Computed values

crystal; case; method; remark; result
AlH3(N(CH3)3) adsorbed on Al/Rh-terminated RhAl(110) precovered with 15.8 Al per nm²; surface cell area 1.01 nm²; optB88-vdW//rev-vdW-DF2; "the same calculation in rev-vdW-DF2 missed its lab check on clean surfaces; the surface itself rearranges; an adsorbed state may be short-lived"; binding energy to the surface (negative if bound) -1.37 eV
CH3CH2I adsorbed on Rh(111) precovered with 9.9 CO per nm²; 1.01 nm² cell; rev-vdW-DF2; this method missed its lab check on clean surfaces; "binding energy to the surface (negative if bound) -0.88 eV; change in E_ads with respect to the pristine surface (positive = less strongly bound) 0.46 eV"